Computed values

Formula & Symmetry & System & Theory & Remark & Result \\
\hline
GaAlNAs & P3m1, no. 156 & - & GGA-PBEsol & - & density of states within about 0.2 eV of the Fermi level 0.103 states/eV per atom \\
CoNiGeSi(001) surface & P21/m, no. 11 & t_film = 5.8 Å & GGA-PBEsol & - & density of states within about 0.2 eV of the Fermi level 0.566 states/eV per atom \\
Co3Ag & I4/mmm & (100) surface, 5.5 Å film & GGA-PBE & - & density of states within about 0.2 eV of the Fermi level 1.419 states/eV per atom; spin polarisation near the Fermi level -77.54 %; largest spin moment on one atom 1.877 μB \\
D022 VAl3 & - & - & PW91 & doubtful & density of states within about 0.2 eV of the Fermi level 0.204 states/eV per atom \\
TaSnS4 & P2/m, no. 10 & - & GGA-PBEsol & - & density of states within about 0.2 eV of the Fermi level 0.404 states/eV per atom \\
Fe3Co2Ni(010) surface & Cmmm, no. 65 & t_film = 11.7 Å & RPBE & - & density of states within about 0.2 eV of the Fermi level 0.940 states/eV per atom; spin polarisation near the Fermi level -64.24 %; largest spin moment on one atom 3.001 μB \\
Si2CGe & R3m & (11-20) surface, 6.6 Å film & DFT-LDA & - & density of states within about 0.2 eV of the Fermi level 0.330 states/eV per atom \\
orthorhombic FeTe2(010) surface & - & t_film = 9.4 Å & r²SCAN & doubtful & density of states within about 0.2 eV of the Fermi level 0.524 states/eV per atom \\
CoNi4 & C2/m, no. 12 & - & GGA-PBEsol & - & density of states within about 0.2 eV of the Fermi level 1.298 states/eV per atom; spin polarisation near the Fermi level -75.54 %; largest spin moment on one atom 1.693 μB \\
ordered Zr0.5Ti0.5Si2(010) surface & Amm2, no. 38 & t_film = 7.2 Å & GGA-PBEsol & - & density of states within about 0.2 eV of the Fermi level 0.684 states/eV per atom \\
PtTe2 & - & (10-10)-oriented film, around 10 angstroms thick, outermost tellurium swapped out for sulfur & GGA-PBE & - & density of states within about 0.2 eV of the Fermi level 0.621 states/eV per atom \\
Pt3S2Se4(010) surface & C2/m, no. 12 & t_film = 3.7 Å & GGA-PBEsol & - & density of states within about 0.2 eV of the Fermi level 0.371 states/eV per atom \\